Computed values

compound  symmetry  system  theory  remark  result
AlN  P63mc  wurtzite structure, in compression along [2-1-10], other stresses relaxed  DFT (r2SCAN)  past the first instability in r2SCAN  transverse strain (along [0001], at 28% compressive strain) 3.1 %; transverse strain (along [0001], at 29% compressive strain) 4.0 %; transverse strain (along [0001], at 29.5% compressive strain) 5.2 %; transverse strain (along [0001], at 30% compressive strain) 6.7 %
the gas-phase dissociation Ir(NH2)3 → Ir(NH2)2 + NH2  -  -  r2SCAN-D4//ωB97X-D3(BJ)  not checked against measurements; includes a large, rough spin-orbit shift  bond dissociation energy at 0 K 3.41 eV
F⁻ + HfF3·py channel in gas-phase DEA to the pyridine adduct HfF4·py  -  py: pyridine  B2GP-PLYP-D3(BJ)//ωB97X-D3(BJ)  not checked against measurements  thermochemical threshold energy at 0 K 3.41 eV
4-layer stack of BN in Ab Ca Bc Cb stacking  -  sites lettered from the bottom, anions in capitals  optB86b-vdW  not checked against measurements  mean electrostatic potential at layer 2's atoms minus layer 1's (from the bottom) -118.0 mV; mean electrostatic potential at layer 3's atoms minus layer 2's (from the bottom) -142.7 mV; mean electrostatic potential at layer 4's atoms minus layer 3's (from the bottom) -25.9 mV
wurtzite GaN with B on 4.17% of the cation sites  -  stress-free, one quasi-random Ga46B2N48 cell  hybrid DFT (HSE06)  not checked against measurements  static permittivity perpendicular to c (at fixed strain) 9.38; static permittivity along c (at fixed strain) 10.36
polar dissociation of an isolated CoFCl2 molecule to CoFCl⁺ and Cl⁻ by electron impact  -  -  ωB97M-V//ωB97X-D3(BJ)  not checked against measurements  thermochemical threshold energy at 0 K 9.14 eV
the gas-phase dissociation SiHBr2I → SiHBr2 + I  -  -  B2GP-PLYP-D3(BJ)//ωB97X-D3(BJ)  not checked against measurements  bond dissociation energy at 0 K 3.04 eV
oxidative attack of Cl2 on the In–As bond of the In(OH)2(H2O)–AsH2 cluster model of InAs in water  -  3 further explicit waters, etchant at 1 mol/L, multistep oxidation  ωB97M-V/C-PCM//B3LYP-D4  this method missed its lab check; the change with temperature is unreliable; the metal has fewer neighbors than in many solids, so may react far more easily than its film; the metal may hold too few waters; ωB97M-V's barriers on metals are below measured ones  log10 of the Eyring rate per bond in s⁻¹ (80 °C, 1 mol/L of etchant) 7.1
wurtzite gallium nitride  -  Ga-As pair (Ga_i–As_N), charge +1  DFT (r2SCAN)  -  Bader charge of Ga (one atom 1.2 Å from the defect's centre) 1.01 e; Bader charge of Ga (mean over 2 atoms 2.2 Å from the defect's centre) 1.44 e; Bader charge of N (mean over 2 atoms 2.4 Å from the defect's centre) -1.60 e; Bader charge of Ga (one atom 2.7 Å from the defect's centre) 1.44 e; Bader charge of Ga (one atom 2.8 Å from the defect's centre) 0.95 e; Bader charge of N (one atom 3.2 Å from the defect's centre) -1.60 e
silicon nitride (Si3N4)  -  Si PKA, β-Si3N4 structure, bonded to 4 N, 182-atom cell at 0 K, kicked along [-0.9 -0.1 1 -0.09], 56° from pointing at a bonded neighbour, on a line that passes 1.3 Å from the N atom 3.0 Å ahead, one trajectory after a recoil of 81 eV  r2SCAN molecular dynamics  -  kinetic energy of the struck atom (at 37.07 fs) 6.07 eV; kinetic energy of the struck atom (at 55.72 fs) 2.19 eV
Ta(CH3NCH2)(N(CH3)2)4 adsorbed on N-terminated ε-TaN(10-11)  -  -  r2SCAN+rVV10//rev-vdW-DF2  the same calculation in rev-vdW-DF2 missed its lab check; some starts fell apart, so it may be short-lived  formation energy (against Ta(s), CH4(g), NH3(g) and H2(g)) 6.06 eV
an adatom of Cu on free-standing monolayer 2H-WS2  -  -  rev-vdW-DF2  not checked against measurements  binding energy of the free neutral atom to the sheet (positive if bound) 1.13 eV
bond cleavage in adsorbed SiBr2Cl2 yielding SiBr2Cl* + Cl* on the Mo/Si termination of tetragonal MoSi2(110)  -  -  rev-vdW-DF2  the barrier may be too low, as DFT didn't follow the whole path  Si-Cl distance in the transition state (breaking bond) 3.94 Å; magnitude of the transition state's imaginary frequency (rigid slab) 34 cm-1; net Bader charge on the adsorbate in the transition state -1.03 e; zero-point correction to the forward barrier 0.00 eV
AlN (wurtzite), Ca content 8.33% and Hf content 8.33% of cation sites  -  (0001) film at 0% biaxial strain, one quasi-random Al40Ca4Hf4N48 cell  r2SCAN+rVV10  -  mean Born effective charge of Al (perpendicular to c) 2.57 e; mean Born effective charge of Al (along c) 2.72 e; mean Born effective charge of Ca (perpendicular to c) 2.16 e; mean Born effective charge of Ca (along c) 2.32 e; mean Born effective charge of Hf (perpendicular to c) 3.55 e; mean Born effective charge of Hf (along c) 4.07 e
clean amorphous Al2O3  -  reaction Ru(EtCp)2 → Ru(EtCp)* + EtCp* (Ru(EtCp)2 = bis(ethylcyclopentadienyl)ruthenium), 1.11 nm² cell, gas at 10 Pa  transition-state theory on HSE06-D3(BJ)//r2SCAN+rVV10  r2SCAN+rVV10 missed its lab check on sticking probabilities; one patch of a glass that a learned potential made; the saddle covers only part of the step  log10 of the reverse rate constant in s⁻¹ (250 °C) 8.7
OH-terminated amorphous SiO2 (4.1 OH nm⁻²)  -  reaction [C2H3O2]* + Hf(MeCp)2Me(OMe) → Me* + [C2H3O2]Hf(MeCp)2(OMe) (Hf(MeCp)2Me(OMe) = methoxo(methyl)bis(methylcyclopentadienyl)hafnium) at a full inhibitor layer of acetic acid (bound by AcOH + OH* → C2H3O2* + H2O; 3.4 per nm²), less one molecule per cell,, 1.45 nm² cell, gas at 10 Pa  transition-state theory on optB88-vdW//r2SCAN+rVV10  not checked against measurements; an unconfirmed saddle; one patch of a glass that a learned potential made; the slab has a lower form; with estimated vibrations  log10 of the rate constant of the reaction from the adsorbed state in s⁻¹ (250 °C) -7.2